Formula, System, Method, Remark, ⁷¹Ga C_Q [MHz], EFG asymmetry parameter η
amorphous-phase InGaZnO4, "Ga atom (with a share of the trapped electrons; neighbours O at 1.87, 1.88 and 1.93 Å; nearest metal In at 2.66 Å; 2.78 Å from the defect) at interstitial H (charge -1; as a hydroxyl; nearest metals Zn at 2.4 Å, Zn at 2.4 Å, Zn at 2.5 Å, In at 2.7 Å and Ga at 2.8 Å)", LAK on r2SCAN geometries, "such values missed their lab check; a learned potential made the glass; metals trap two of the electrons, and in HSE06 such forms are almost never as stable as charge +1; includes a lasting rearrangement of the glass", 22.3, 0.55